Compound; Space group; System; Method; Remark; Hole mass (harmonic mean over directions) [m_e]
MgSnH6 (magnesium tin hydride); P312, trigonal; -; WC; doubtful; 0.800
Ca2BiInS5 (calcium bismuth indium sulfide); Cmc2_1, orthorhombic; -; r2SCAN; -; 0.617
C20H16Cl4Cu4As4; P-1, triclinic; -; LDA; doubtful; 6.602
Ca4SnTe5; I4/mmm; at 1.5 GPa; r2SCAN; -; 0.094
NaMoIn2F6; Fm-3m; -; r2SCAN; doubtful; 7.860
PbSnS2; Amm2; +0.5% biaxial strain in the (001) plane; rSCAN; -; 0.219
C16H28CuN2O2; C2/c, monoclinic; -; r2SCAN; doubtful; 6.005
BaSrZr2O6 (barium strontium zirconium oxide); Amm2, orthorhombic; -; WC; doubtful; 1.204